Relaxed structures from a DFT study of interstitial O near the interface of amorphous Al2O3 on amorphous InGaZnO4

They can include metastable forms and reference structures, such as a clean host or a free molecule. Learned potentials proposed many of the starting structures, and made any amorphous part.

A periodic cell (Al52Ga20In20O159Zn20), relaxed in r2SCAN:
271
Lattice="11 0 0 0 11 0 0 0 25.6374" pbc="T T T"
Ga 8.273 3.656 0.175
O 7.615 9.481 0.204
O 0.329 9.949 0.235
In 2.649 4.005 0.456
O 9.122 5.388 0.491
Zn 6.922 0.23 0.665
Zn 3.569 0.608 0.656
O 5.765 7.206 0.671
In 9.455 9.118 1.037
In 3.648 7.519 1.057
O 1.468 7.774 1.132
O 5.908 3.26 1.172
Ga 5.858 5.346 1.188
In 0.061 6.209 1.199
O 3.934 5.403 1.28
O 8.005 5.472 1.482
O 3.078 2.262 1.629
O 9.121 2.826 1.584
Zn 0.037 2.929 1.579
O 3.389 9.877 1.552
O 0.402 1.005 1.718
Zn 1.522 9.702 1.835
O 0.895 4.518 2.219
O 5.855 0.323 2.352
O 9.704 7.532 2.523
O 8.828 10.603 2.465
Ga 5.845 2.161 2.584
Ga 10.39 0.341 3.084
O 6.232 5.62 3.074
O 4.256 7.766 3.082
Zn 8.439 6.012 3.294
Ga 2.844 2.059 3.426
Zn 8.848 2.964 3.472
O 0.43 9.763 3.489
In 4.293 9.922 3.455
O 1.057 6.74 3.701
O 7.204 2.107 3.829
O 4.607 2.675 3.902
Ga 1.317 4.894 4.007
Ga 10.777 8.03 3.975
O 2.899 0.377 4.106
Zn 4.923 4.681 4.09
In 7.396 10.939 4.125
Zn 2.864 7.158 4.269
O 1.641 3.025 4.382
O 9.368 4.57 4.351
In 5.961 7.351 4.354
O 6.035 9.408 4.446
O 10.104 1.495 4.484
O 3.159 5.225 4.628
Zn 1.625 10.235 5.042
O 7.894 6.886 5.061
O 2.953 8.859 5.153
Ga 5.668 2.401 5.547
O 8.764 10.074 5.494
Zn 0.073 2.979 5.647
O 6.149 4.193 5.63
O 10.634 8.12 5.773
O 6.543 0.868 5.928
O 0.81 4.915 5.919
In 8.264 4.935 6.061
O 5.022 6.833 6.175
In 2.74 4.045 6.417
In 9.747 0.577 6.492
O 4.083 2.317 6.605
In 8.665 8.253 6.63
O 0.807 10.757 6.729
Zn 0.256 6.538 6.761
O 9.647 2.669 7.014
In 3.827 8.298 6.97
Zn 2.683 0.929 7.138
O 1.429 2.523 7.18
O 4.108 10.401 7.339
Zn 5.613 5.387 7.408
O 9.383 6.3 7.426
O 1.709 7.682 7.625
In 6.317 10.817 7.672
O 7.011 8.811 7.808
O 7.393 4.44 7.888
Ga 0.78 9.299 7.893
O 8.403 0.416 8.147
O 3.956 4.502 8.056
In 8.053 2.55 8.546
O 6.038 1.869 8.639
Ga 4.373 2.708 8.569
O 10.078 9.034 8.604
In 0.217 3.053 8.815
O 3.285 1.172 9.137
Zn 8.533 5.513 9.081
O 4.153 8.328 9.077
Ga 3.838 10.22 9.249
O 5.879 6.124 9.281
O 1.907 9.763 9.353
O 10.907 1.103 9.506
Zn 2.218 7.601 9.598
O 9.429 3.801 9.669
In 6.275 8.149 9.666
O 5.667 10.39 9.823
O 1.685 3.88 10.012
In 9.318 10.926 10.001
Zn 1.595 0.515 10.12
Ga 9.964 7.897 10.129
O 8.29 7.076 10.239
Ga 4.661 5.274 10.345
O 4.528 3.405 10.392
O 0.456 6.905 10.37
Zn 6.074 1.268 10.556
O 8.031 1.512 10.591
O 3.17 6.396 10.772
Ga 2.869 2.984 11.2
O 9.752 9.367 11.292
In 1.197 5.312 11.597
O 2.164 1.377 11.699
In 9.181 2.835 11.74
O 3.383 9.357 11.805
O 5.42 5.917 12.017
Zn 7.51 6.275 11.977
Ga 4.216 7.499 11.965
O 5.892 8.473 11.956
O 5.196 1.215 12.239
O 10.955 3.66 12.258
O 8.114 4.532 12.386
Zn 5.003 10.316 12.381
O 2.834 4.218 12.537
O 10.111 1.043 12.742
Ga 0.929 1.247 13.039
Ga 9.801 8.936 13.095
O 8.307 7.746 13.207
Ga 2.293 9.116 13.308
Zn 4.351 4.878 13.429
O 0.551 8.27 13.394
O 3.256 7.356 13.498
O 0.595 5.603 13.634
Ga 5.93 2.027 13.677
O 7.787 2.172 13.74
Ga 6.698 8.434 13.761
O 1.531 10.738 13.906
O 5.876 3.83 14.014
Al 0.07 3.984 14.048
Al 7.753 4.053 14.046
O 6.259 10.189 14.05
O 0.995 2.499 14.331
Al 0.664 6.981 14.631
O 9.501 9.931 14.589
In 9.315 1.064 14.775
O 9.444 3.786 14.827
O 7.479 5.576 15.02
O 3.139 9.237 15.089
O 5.75 7.604 15.211
O 4.14 5.696 15.33
Al 3.661 7.51 15.313
O 5.329 1.444 15.368
O 10.223 7.232 15.595
Al 1.966 10.432 15.644
O 1.989 6.779 15.731
Al 6.195 10.924 15.658
O 3.087 3.401 15.818
Al 5.842 5.686 15.815
Al 8.661 6.484 16.031
Al 1.424 2.515 16.074
O 0.679 4.261 16.076
Al 2.465 5.05 16.069
Al 9.849 8.969 16.054
O 7.838 0.303 16.208
O 2.264 0.993 16.301
O 8.204 8.239 16.345
Al 4.609 2.758 16.402
O 0.487 9.656 16.366
O 10.548 1.865 16.464
Al 9.837 3.569 16.654
O 5.76 4.098 16.767
O 5.548 9.745 16.784
Al 6.532 8.214 16.921
O 8.089 2.796 17.221
O 8.944 5.138 17.174
O 3.98 7.659 17.279
O 6.669 6.386 17.354
Al 7.302 4.312 17.607
O 2.745 10.153 17.687
Al 7.913 1.141 17.763
O 2.543 5.21 17.84
Al 4.209 9.305 17.838
O 4.305 1.925 17.914
Al 2.647 1.044 18.136
O 1.555 2.577 18.052
Al 1.002 9.574 18.079
Al 2.757 6.872 18.325
O 10.328 3.506 18.49
O 6.5 0.521 18.635
Al 10.899 1.785 18.629
Al 1.176 4.304 18.622
O 1.394 7.938 18.558
O 10.206 9.083 18.556
O 9.337 0.804 18.745
O 6.778 8.498 18.699
O 0.886 0.203 18.82
O 0.135 5.739 18.879
Al 7.231 6.784 19.13
Al 9.48 5.034 19.218
O 7.497 4.722 19.317
O 8.964 6.82 19.335
Al 10.717 7.427 19.276
Al 5.123 1.494 19.451
O 4.58 9.333 19.618
Al 9.497 10.294 19.648
Al 6.407 9.956 19.783
O 3.359 0.863 19.876
O 3.486 6.74 19.936
O 1.913 4.245 20.319
O 5.97 6.379 20.317
O 0.464 1.918 20.439
O 5.988 2.791 20.417
O 8.015 10.169 20.508
Al 0.993 0.199 20.709
Al 6.172 4.613 20.748
Al 4.876 7.755 20.727
O 2.077 9.748 20.828
O 5.588 0.334 20.869
Al 3.773 10.44 20.947
O 9.808 4.69 20.953
Al 2.981 5.472 21.045
O 0.133 7.46 21.004
O 10.464 10.365 21.075
O 6.237 8.761 21.446
Al 1.34 3 21.452
O 4.41 4.569 21.616
Al 6.601 1.639 21.766
Al 0.104 5.766 21.832
Al 1.693 8.167 21.76
O 3.655 8.277 21.985
O 1.881 6.296 22.148
Al 7.628 9.588 22.133
O 8.266 2.286 22.161
O 7.22 4.843 22.242
Al 8.862 4.106 22.334
O 2.738 2.426 22.44
O 1.029 0.459 22.521
O 0.552 4.008 22.629
O 3.898 10.92 22.759
Al 4.172 3.344 22.874
Al 10.638 10.219 22.858
O 7.046 0.096 23.007
O 9.096 9.039 22.983
O 5.631 2.362 23.091
O 9.885 5.919 23.143
Al 2.499 0.853 23.286
O 0.815 8.862 23.266
O 5.077 6.464 23.568
Al 4.196 7.932 23.611
Al 6.61 5.73 23.668
Al 5.389 10.85 23.737
Al 8.69 1.631 23.784
Al 9.329 7.432 23.791
O 9.338 3.459 24.072
O 10.013 0.49 24.151
O 7.619 7.13 24.187
O 5.418 9.136 24.238
Al 0.095 3.977 24.298
O 4.07 3.457 24.637
O 2.884 8.064 24.751
O 6.695 4.479 24.949
O 2.168 0.578 24.951
Al 5.746 2.699 24.988
Al 1.106 8.436 25.006
O 7.544 1.909 25.149
O 5.228 0.839 25.222
O 1.025 5.153 25.235
O 10.333 7.708 25.241
Al 6.609 8.209 25.183
O 0.56 2.595 25.301
Al 0.455 0.773 25.469

A periodic cell (Al52Ga20In20O159Zn20), relaxed in r2SCAN:
271
Lattice="11 0 0 0 11 0 0 0 25.6374" pbc="T T T"
O 7.61 9.485 0.199
O 0.305 9.958 0.234
Ga 8.107 3.489 0.29
In 2.595 3.988 0.475
Zn 6.885 0.213 0.638
O 5.772 7.205 0.617
Zn 3.556 0.593 0.65
O 8.327 5.296 0.702
In 3.665 7.538 1.029
Ga 5.837 5.34 1.064
O 1.494 7.82 1.137
In 9.441 9.144 1.07
O 6.053 3.218 1.151
O 3.944 5.394 1.246
In 0.155 6.253 1.328
O 3.41 9.855 1.544
O 3.175 2.257 1.628
O 9.09 2.619 1.596
Zn 10.976 2.967 1.594
O 0.461 1.022 1.732
O 9.342 5.24 1.759
Zn 1.53 9.759 1.828
O 1.059 4.442 2.201
O 5.867 0.305 2.342
O 8.85 10.651 2.481
Ga 5.862 2.132 2.58
O 9.659 7.71 2.627
O 6.43 5.603 2.922
Ga 10.423 0.368 3.089
O 4.32 7.731 3.057
Zn 8.518 6.016 3.336
Ga 2.888 2.066 3.418
In 4.343 9.905 3.436
Zn 8.866 2.946 3.484
O 0.489 9.81 3.515
O 1.033 6.726 3.624
O 7.209 2.1 3.841
O 4.648 2.715 3.878
Zn 5.041 4.712 4.002
Ga 1.417 4.88 3.986
Ga 10.807 8.096 4.012
O 2.982 0.383 4.095
In 7.446 10.929 4.14
Zn 2.874 7.157 4.208
In 6.023 7.331 4.327
O 1.712 3.019 4.422
O 6.089 9.386 4.419
O 10.14 1.5 4.505
O 9.458 4.463 4.465
O 3.251 5.239 4.56
Zn 1.701 10.276 5.045
O 7.935 6.848 5.073
O 2.978 8.839 5.113
Ga 5.716 2.409 5.519
O 8.813 10.067 5.515
Zn 0.037 3.075 5.618
O 6.195 4.211 5.587
O 10.691 8.124 5.811
O 6.57 0.863 5.925
O 0.903 4.957 5.887
In 8.288 4.91 6.096
O 5.079 6.84 6.156
In 2.792 4.02 6.369
In 9.8 0.588 6.503
O 4.129 2.306 6.584
In 8.709 8.249 6.655
O 0.856 10.76 6.728
Zn 0.295 6.525 6.779
In 3.854 8.288 6.941
O 9.671 2.674 7.042
Zn 2.692 0.95 7.135
O 1.442 2.544 7.165
O 4.126 10.394 7.311
Zn 5.63 5.402 7.409
O 9.419 6.283 7.441
O 1.751 7.675 7.62
In 6.343 10.813 7.667
O 7.041 8.806 7.812
O 7.389 4.434 7.905
Ga 0.808 9.285 7.873
O 3.981 4.496 8.022
O 8.43 0.412 8.145
O 6.056 1.861 8.641
In 8.069 2.541 8.557
Ga 4.399 2.712 8.556
O 10.106 9.022 8.593
In 0.236 3.05 8.806
O 3.303 1.173 9.121
Zn 8.545 5.503 9.097
O 4.174 8.325 9.055
Ga 3.853 10.218 9.215
O 5.891 6.124 9.291
O 1.929 9.759 9.341
O 10.931 1.096 9.497
Zn 2.245 7.601 9.593
O 9.441 3.795 9.677
In 6.284 8.15 9.668
O 5.677 10.386 9.81
O 1.692 3.882 10.013
In 9.339 10.927 10.001
Zn 1.617 0.504 10.119
Ga 9.983 7.891 10.123
O 8.306 7.074 10.241
O 4.534 3.409 10.382
Ga 4.68 5.275 10.363
O 0.477 6.904 10.367
Zn 6.085 1.255 10.556
O 8.041 1.502 10.595
O 3.186 6.398 10.774
Ga 2.877 2.984 11.192
O 9.764 9.362 11.285
In 1.202 5.309 11.598
O 2.167 1.378 11.698
In 9.183 2.834 11.741
O 3.374 9.353 11.818
O 5.427 5.92 12.033
Zn 7.517 6.276 11.981
Ga 4.214 7.502 11.975
O 5.886 8.478 11.954
O 5.195 1.215 12.235
O 10.957 3.659 12.26
O 8.109 4.527 12.386
Zn 4.987 10.319 12.386
O 2.839 4.214 12.532
O 10.11 1.044 12.743
Ga 0.93 1.25 13.041
Ga 9.795 8.935 13.088
O 8.298 7.75 13.205
Ga 2.282 9.113 13.318
Zn 4.343 4.881 13.438
O 0.541 8.267 13.401
O 3.249 7.349 13.505
O 0.595 5.599 13.637
Ga 5.919 2.025 13.681
O 7.777 2.169 13.743
Ga 6.686 8.433 13.76
O 1.52 10.738 13.914
O 5.868 3.828 14.015
Al 0.062 3.982 14.049
Al 7.744 4.05 14.045
O 6.242 10.187 14.052
O 0.986 2.499 14.338
Al 0.651 6.976 14.635
O 9.486 9.931 14.58
In 9.304 1.063 14.776
O 9.434 3.785 14.826
O 7.465 5.575 15.018
O 3.117 9.23 15.101
O 5.736 7.602 15.21
O 4.126 5.691 15.339
Al 3.645 7.504 15.32
O 5.312 1.442 15.371
O 10.204 7.228 15.591
O 1.974 6.773 15.739
Al 1.945 10.427 15.656
Al 6.178 10.921 15.66
O 3.07 3.398 15.831
Al 5.829 5.68 15.816
Al 8.642 6.482 16.034
Al 9.829 8.967 16.041
Al 1.407 2.514 16.084
O 0.663 4.259 16.088
Al 2.45 5.047 16.081
O 7.822 0.296 16.207
O 2.242 0.99 16.312
O 8.188 8.24 16.344
Al 4.591 2.751 16.412
O 0.46 9.655 16.376
O 10.532 1.864 16.47
Al 9.821 3.569 16.655
O 5.744 4.092 16.771
O 5.525 9.741 16.781
Al 6.514 8.214 16.918
O 8.072 2.788 17.216
O 8.924 5.133 17.173
O 3.962 7.653 17.286
O 6.655 6.384 17.35
Al 7.288 4.303 17.607
O 2.717 10.146 17.692
Al 7.889 1.136 17.763
Al 4.186 9.302 17.836
O 4.281 1.92 17.924
O 2.523 5.208 17.854
Al 2.621 1.039 18.148
O 1.533 2.577 18.065
Al 0.977 9.571 18.093
Al 2.738 6.871 18.336
O 10.303 3.505 18.497
O 6.476 0.515 18.633
Al 10.872 1.785 18.632
Al 1.147 4.305 18.627
O 1.371 7.932 18.564
O 10.188 9.082 18.578
O 9.311 0.803 18.749
O 6.755 8.495 18.696
O 0.858 0.207 18.826
O 0.104 5.738 18.876
Al 7.206 6.783 19.126
Al 9.455 5.031 19.229
O 7.48 4.712 19.317
O 8.937 6.817 19.339
Al 10.69 7.423 19.28
Al 5.096 1.478 19.46
O 4.556 9.323 19.615
Al 9.47 10.295 19.654
Al 6.379 9.951 19.782
O 3.334 0.842 19.882
O 3.459 6.741 19.952
O 1.86 4.261 20.338
O 5.941 6.367 20.303
O 5.97 2.781 20.415
O 0.424 1.921 20.45
O 7.987 10.16 20.506
Al 0.953 0.205 20.716
Al 6.151 4.602 20.738
Al 4.857 7.746 20.733
O 2.015 9.743 20.814
O 5.566 0.323 20.871
O 9.787 4.698 20.968
O 0.099 7.453 21.011
Al 3.727 10.401 20.953
Al 2.952 5.473 21.056
O 10.421 10.378 21.093
O 6.218 8.746 21.446
Al 1.283 3.013 21.465
O 4.378 4.555 21.61
Al 6.589 1.631 21.764
Al 0.082 5.769 21.845
Al 1.648 8.173 21.759
O 3.621 8.348 21.959
Al 7.605 9.584 22.132
O 8.248 2.31 22.17
O 7.189 4.85 22.235
O 1.861 6.312 22.161
O 2.688 2.424 22.423
Al 8.837 4.14 22.363
O 1.001 0.447 22.531
O 0.516 4.017 22.663
O 3.86 10.926 22.758
Al 4.122 3.332 22.86
Al 10.607 10.226 22.874
O 7.017 0.095 22.986
O 9.069 9.047 23.008
O 5.58 2.345 23.075
O 9.86 5.918 23.163
Al 2.468 0.863 23.288
O 0.765 8.848 23.279
O 5.026 6.521 23.462
Al 6.536 5.756 23.624
Al 4.161 7.988 23.583
Al 5.363 10.872 23.71
Al 8.707 1.677 23.781
Al 9.309 7.436 23.814
O 9.285 3.49 24.125
O 7.584 7.131 24.148
O 10.002 0.519 24.164
O 5.398 9.161 24.231
Al 0.037 4.027 24.333
O 3.986 3.406 24.631
O 2.861 8.083 24.737
Al 5.674 2.69 24.945
O 6.481 4.513 24.902
O 2.145 0.599 24.957
Al 1.075 8.434 25.017
O 7.491 1.882 25.09
Al 6.607 8.232 25.147
O 5.199 0.837 25.21
O 0.541 2.633 25.324
O 0.963 5.196 25.279
O 10.287 7.668 25.3
Al 0.441 0.799 25.484

A periodic cell (Al52Ga20In20O159Zn20), relaxed in r2SCAN:
271
Lattice="11 0 0 0 11 0 0 0 25.6374" pbc="T T T"
O 0.232 9.907 0.205
O 7.56 9.473 0.25
Ga 8.508 3.627 0.414
O 5.583 7.192 0.422
In 2.607 3.949 0.507
Zn 3.531 0.555 0.648
Zn 6.884 0.237 0.674
O 5.755 3.304 1.14
In 3.549 7.569 1.05
O 1.388 7.761 1.097
In 9.405 9.064 1.068
Ga 5.692 5.394 1.198
In 0.048 6.135 1.238
O 9.217 5.14 1.342
O 3.83 5.436 1.311
O 3.344 9.82 1.569
O 3.089 2.195 1.653
O 9.199 2.472 1.678
Zn 0.1 2.84 1.712
O 0.484 0.887 1.758
Zn 1.454 9.745 1.807
O 1.051 4.423 2.2
O 5.813 0.325 2.349
Ga 5.801 2.168 2.54
O 8.812 10.563 2.493
O 9.654 7.548 2.564
O 6.423 5.635 2.93
O 4.36 7.719 3.049
Ga 10.378 0.289 3.1
Zn 8.526 5.827 3.071
Ga 2.874 2.03 3.456
Zn 8.894 2.866 3.547
O 0.433 9.722 3.506
In 4.302 9.894 3.458
O 1.075 6.704 3.639
O 7.171 2.112 3.786
O 4.619 2.714 3.891
Ga 1.399 4.869 3.989
Ga 10.773 7.986 3.978
Zn 5.035 4.722 4.057
In 7.41 10.946 4.139
O 2.94 0.357 4.151
Zn 2.909 7.131 4.21
In 6.072 7.363 4.348
O 1.673 3.002 4.41
O 9.406 4.504 4.352
O 10.135 1.451 4.504
O 6.05 9.42 4.456
O 3.241 5.215 4.583
O 7.971 6.876 5.03
Zn 1.639 10.187 5.037
O 2.988 8.818 5.109
Ga 5.719 2.418 5.511
O 8.784 10.066 5.508
O 6.211 4.216 5.568
Zn 0.11 2.995 5.673
O 10.686 8.107 5.776
O 6.62 0.906 5.94
O 0.885 4.931 5.898
In 8.306 4.972 6.031
O 5.09 6.828 6.148
In 2.8 4.039 6.398
In 9.795 0.552 6.512
O 4.145 2.318 6.587
In 8.71 8.241 6.63
O 0.858 10.746 6.729
Zn 0.312 6.534 6.77
In 3.876 8.288 6.939
O 9.71 2.642 7.033
Zn 2.729 0.935 7.113
O 1.484 2.533 7.189
O 4.152 10.396 7.301
Zn 5.661 5.402 7.417
O 9.436 6.293 7.426
O 1.763 7.686 7.618
In 6.367 10.818 7.665
O 7.051 8.804 7.804
O 7.432 4.444 7.852
Ga 0.828 9.297 7.905
O 4.008 4.503 8.031
O 8.443 0.412 8.16
In 8.088 2.552 8.536
O 6.077 1.874 8.646
Ga 4.415 2.713 8.566
O 10.124 9.031 8.605
In 0.258 3.04 8.827
O 4.197 8.327 9.048
O 3.327 1.168 9.12
Zn 8.564 5.509 9.074
Ga 3.882 10.224 9.21
O 5.922 6.117 9.297
O 1.961 9.762 9.354
O 10.96 1.087 9.512
Zn 2.269 7.604 9.594
O 9.455 3.796 9.664
In 6.307 8.151 9.67
O 5.702 10.393 9.803
O 1.718 3.887 10.016
In 9.357 10.932 10.015
Zn 1.651 0.507 10.14
Ga 10 7.897 10.133
O 8.329 7.072 10.239
O 4.55 3.415 10.39
Ga 4.706 5.28 10.378
O 0.499 6.912 10.366
Zn 6.109 1.26 10.562
O 8.063 1.51 10.596
O 3.212 6.409 10.778
Ga 2.896 2.993 11.21
O 9.784 9.366 11.298
In 1.224 5.322 11.6
O 2.187 1.387 11.718
In 9.2 2.838 11.746
O 3.386 9.361 11.837
O 5.903 8.489 11.948
O 5.448 5.931 12.042
Zn 7.538 6.282 11.986
Ga 4.232 7.513 11.986
O 5.212 1.228 12.239
O 10.98 3.662 12.245
O 8.133 4.533 12.388
Zn 4.994 10.333 12.398
O 2.858 4.234 12.538
O 10.132 1.061 12.768
Ga 0.954 1.252 13.07
Ga 9.815 8.941 13.104
O 8.312 7.761 13.208
Ga 2.301 9.119 13.343
O 0.561 8.271 13.412
Zn 4.351 4.907 13.46
O 3.274 7.351 13.519
O 0.597 5.606 13.635
Ga 5.924 2.042 13.691
O 7.784 2.177 13.75
Ga 6.697 8.443 13.761
O 1.543 10.745 13.945
O 5.883 3.845 14.012
Al 0.08 3.984 14.031
Al 7.761 4.056 14.047
O 6.246 10.197 14.05
O 1.026 2.525 14.347
Al 0.664 6.975 14.645
O 9.516 9.939 14.595
In 9.306 1.069 14.792
O 9.463 3.783 14.819
O 7.483 5.58 15.019
O 3.137 9.232 15.117
O 5.754 7.61 15.213
Al 3.658 7.51 15.345
O 5.314 1.456 15.382
O 4.144 5.703 15.365
O 10.218 7.231 15.599
O 1.988 6.777 15.742
Al 1.972 10.429 15.697
Al 6.172 10.928 15.659
Al 5.849 5.689 15.824
O 3.088 3.42 15.866
Al 8.65 6.494 16.043
Al 1.436 2.529 16.098
O 0.685 4.271 16.131
Al 2.471 5.07 16.128
Al 9.856 8.971 16.056
O 7.818 0.292 16.204
O 2.269 1.004 16.331
O 8.206 8.254 16.348
Al 4.6 2.754 16.447
O 0.487 9.644 16.405
O 10.561 1.869 16.476
Al 9.853 3.58 16.648
O 5.762 4.096 16.776
O 5.523 9.749 16.775
Al 6.526 8.236 16.914
O 8.091 2.774 17.187
O 8.938 5.13 17.161
O 6.678 6.4 17.346
O 3.985 7.656 17.328
Al 7.317 4.285 17.586
O 2.732 10.146 17.697
Al 7.875 1.131 17.762
O 2.556 5.233 17.905
Al 4.212 9.312 17.873
O 4.287 1.932 17.964
O 1.549 2.588 18.085
Al 1.011 9.562 18.129
Al 2.632 1.043 18.176
Al 2.812 6.879 18.439
O 10.304 3.503 18.489
O 6.467 0.519 18.642
Al 10.867 1.784 18.596
Al 1.158 4.314 18.631
O 1.412 7.918 18.613
O 10.211 9.073 18.585
O 9.308 0.79 18.728
O 6.768 8.52 18.688
O 0.859 0.223 18.814
O 0.104 5.736 18.867
Al 7.21 6.821 19.105
Al 9.456 5.023 19.218
O 7.509 4.672 19.294
O 8.937 6.811 19.321
Al 10.695 7.414 19.268
Al 5.099 1.448 19.5
O 4.564 9.38 19.627
Al 9.452 10.284 19.637
Al 6.348 9.935 19.812
O 3.35 0.816 19.918
O 3.507 6.725 20.078
O 5.991 6.346 20.299
O 0.387 1.932 20.439
O 5.98 2.792 20.426
O 1.843 4.271 20.369
O 7.976 10.155 20.495
Al 0.894 0.225 20.708
Al 6.213 4.583 20.677
O 1.904 9.743 20.75
O 5.649 0.355 20.933
O 9.799 4.692 20.952
O 0.06 7.451 21.008
Al 3.639 10.302 20.956
Al 2.944 5.443 21.13
Al 4.919 7.593 21.05
O 10.367 10.407 21.096
Al 1.232 3.016 21.463
O 6.234 8.773 21.48
O 4.378 4.512 21.674
Al 1.586 8.194 21.735
Al 6.637 1.677 21.752
Al 0.054 5.781 21.832
O 3.541 8.537 21.935
Al 7.613 9.644 22.137
O 7.21 4.896 22.178
O 1.83 6.332 22.184
O 8.245 2.404 22.252
O 2.62 2.417 22.439
Al 8.877 4.227 22.411
O 0.954 0.448 22.531
O 0.452 4.008 22.672
O 3.828 10.962 22.747
Al 4.102 3.24 22.856
O 5.009 6.796 22.918
Al 10.568 10.247 22.875
O 9.053 9.078 23.011
O 7.125 0.167 23.055
O 5.543 2.211 23.102
O 9.745 5.936 23.088
Al 2.419 0.845 23.292
O 0.727 8.857 23.261
Al 6.44 5.923 23.381
Al 5.371 0.039 23.647
Al 4.098 8.188 23.558
Al 8.603 1.66 23.845
Al 9.234 7.455 23.763
O 7.475 7.217 24.06
O 9.957 0.54 24.191
O 9.325 3.536 24.235
O 5.373 9.282 24.199
Al 0.108 3.926 24.365
O 3.951 3.358 24.619
O 6.199 4.569 24.607
O 2.821 8.088 24.719
O 2.112 0.522 24.957
Al 5.653 2.672 25.022
Al 1.008 8.398 24.989
Al 6.532 8.303 25.125
O 7.477 2.034 25.212
O 1.018 5.143 25.238
O 10.216 7.632 25.24
O 5.201 0.841 25.252
O 0.566 2.565 25.384
Al 0.405 0.741 25.491
O 7.213 5.009 25.619
